formula  space group  case  method  remark  E_vac − E_VBM [eV]
hexagonal tin germanide (SnGe)  P6₃/mmc  (101̄0) slab, d_slab = 11.2 Å, hydrogen termination  r²SCAN+SOC  -  4.47
orthorhombic tellurium dioxide  Ima2  (100) slab, 10.4 Å thick film  HSE06 hybrid DFT  doubtful: the cells may differ in a second way, such as a distortion that only some of them made, so their differences needn't come from the stated change  7.53
orthorhombic LiSb₃O₄Cl₂  Amm2  (110) slab, 3.7 Å thick film  r2SCAN meta-GGA  -  5.85
triclinic copper(II) tantalate  P1̄  (100) slab, 10.9 Å thick film  r²SCAN+rVV10  not the ground state  6.29
hafnium tungsten titanium oxide (HfWTi₂O₈)  -  (100)-oriented film, t_film ≈ 10 Å, surface ∥ parent {100}_tet, S replacing the outermost O  r2SCAN meta-GGA  -  5.72
orthorhombic Cu₂GeSSe₂  Cmc2₁  (100) slab, 17.3 Å thick film  r²SCAN+rVV10  -  4.93
orthorhombic Ca₂MgSbBi  Cmc2₁  (100) slab, 9.4 Å thick film  r2SCAN meta-GGA  -  3.93
tetragonal zinc cyanamide  I4̄2d  (110) slab, 15.5 Å thick film  HISS  -  7.38
monoclinic Ga₂In₂STe₅  Cm  (010) slab, 8.3 Å thick film  DFT (PBEsol)  -  5.36
rhombohedral Ba₂NF  R3̄m  (101̄0) slab, 3.4 Å thick film  DFT-LDA  -  0.66
monoclinic AlGa₃SeTe₅  Cm  (010) slab, 8.3 Å thick film  HISS  -  6.15
orthorhombic mercury zinc sulfide (HgZnS₂)  Pna2₁  (010) slab, 7.9 Å thick film  r²SCAN+SOC  -  6.17
monoclinic wolframite-type CuWO4  P2/c  (010) surface, 5.5 Å film  HSE06 hybrid DFT  not the ground state  8.26
monoclinic AlGaBAs₃  Cm  (010) slab, 5.6 Å thick film  r²SCAN+rVV10  -  5.37
orthorhombic potassium palladium sulfide (K₂PdS₂)  Pbam  (100) slab, 10.2 Å thick film  HSE06 hybrid DFT  -  4.32
HfNAt  -  2D sheet  HSE06 hybrid DFT  -  5.67